DFT results

formula  symmetry  method  D<sub>calc</sub> [g/cc]  formation energy with respect to competing phases [meV per atom]  cohesive energy (E<sub>coh</sub>) [eV/atom]  D(E<sub>F</sub>) [per eV per atom]
Co2FeGa  Fm-3m  r2SCAN  8.88  -14  4.48  0.34